With r2SCAN+rVV10, we obtain for a single B atom on freestanding pristine 1L h-BN (at the transition state for permeation) (remark: bonds of the sheet break open; changing places with one of the sheet's atoms may be far easier) a distance from the sheet's mid-plane of 0.93 Å, a Bader charge of B of 0.49 e, a magnetic moment in the PAW sphere of B of 0.09 μB, a shortest distance from the guest B to the sheet's N of 1.32 Å, a shortest distance from the guest B to the sheet's B of 1.57 Å and a largest displacement of an atom of the sheet of 1.98 Å.